Calculated properties

PBEsol+DMFT gives Ni2Te6V (space group C2/m) a largest screened d-shell local moment in the paramagnetic phase of 2.045 Bohr magnetons and a largest equal-time local magnetic moment of any d shell of 2.552 Bohr magnetons.

PBEsol+DMFT predicts that Fe2MnNi2Pt (space group C2/m) has a largest screened d-shell local moment in the paramagnetic phase of 3.376 Bohr magnetons and a largest equal-time local magnetic moment of any d shell of 3.580 Bohr magnetons.

PBEsol+DMFT predicts that Fe2PtAu3Ir2 (space group Pmmm) (-1.6% biaxial strain in the (010) plane) has a largest screened d-shell local moment in the paramagnetic phase of 2.761 Bohr magnetons and a largest equal-time local magnetic moment of any d shell of 2.928 Bohr magnetons.

PBEsol+DMFT predicts that VCrIr6 (space group P4/mmm) has a largest screened d-shell local moment in the paramagnetic phase of 1.344 Bohr magnetons, a largest equal-time local magnetic moment of any d shell of 2.397 Bohr magnetons and a mass enhancement m*/m of 1.769.

PBEsol+DMFT gives CoGe (space group F-43m) a largest screened d-shell local moment in the paramagnetic phase of 0.156 Bohr magnetons, a largest equal-time local magnetic moment of any d shell of 1.396 Bohr magnetons and a mass enhancement m*/m of 1.360.

PBEsol+DMFT predicts that CoHf6Te2 (space group P-62m) has a largest screened d-shell local moment in the paramagnetic phase of 0.073 Bohr magnetons, a largest equal-time local magnetic moment of any d shell of 1.440 Bohr magnetons and a mass enhancement m*/m of 1.040.

PBEsol+DMFT predicts that triple perovskite Ba3CoNb2O9 has a largest screened d-shell local moment in the paramagnetic phase of 2.835 Bohr magnetons and a largest equal-time local magnetic moment of any d shell of 2.872 Bohr magnetons.

PBEsol+DMFT predicts that BiNiO3 (space group R3c) (-1% uniaxial deformation along [0001]) has a largest screened d-shell local moment in the paramagnetic phase of 0.631 Bohr magnetons, a largest equal-time local magnetic moment of any d shell of 1.382 Bohr magnetons and a mass enhancement m*/m of 2.675.

PBEsol+DMFT gives AuPd2AgSn2 (space group P3m1) a largest screened d-shell local moment in the paramagnetic phase of 0.010 Bohr magnetons, a largest equal-time local magnetic moment of any d shell of 0.654 Bohr magnetons and a mass enhancement m*/m of 1.009.

PBEsol+DMFT predicts that ordered TiIn0.5Al0.5 (space group P4/mmm) (biaxially strained by -0.8% in the (100) plane) has a largest screened d-shell local moment in the paramagnetic phase of 0.289 Bohr magnetons, a largest equal-time local magnetic moment of any d shell of 1.665 Bohr magnetons and a mass enhancement m*/m of 1.322.

PBEsol+DMFT gives Co6FeMn (space group I4/mmm) a largest screened d-shell local moment in the paramagnetic phase of 1.426 Bohr magnetons, a largest equal-time local magnetic moment of any d shell of 2.492 Bohr magnetons and a mass enhancement m*/m of 2.103.

PBEsol+DMFT predicts that AgAlTe4Ti (space group I-4) has a largest screened d-shell local moment in the paramagnetic phase of 0.036 Bohr magnetons and a largest equal-time local magnetic moment of any d shell of 1.542 Bohr magnetons.